DFT results

Q: What does HSE06 give for interstitial H near the interface of GeO2 on Ge(111) (5.8 Å into the amorphous GeO2 from interface 1, bonded to 1 O at charge +1, bonded to 1 O at charge -1) (remark: one site in one model; one charge is only metastable; includes a wider rearrangement of the stack; the H stays a proton, with its electrons on the stack's own atoms; its depth differs with its charge; this method missed its lab check; includes rebonding)?
A: The mass-weighted distortion ΔQ (+1/-1) is 21.2 amu^½ Å.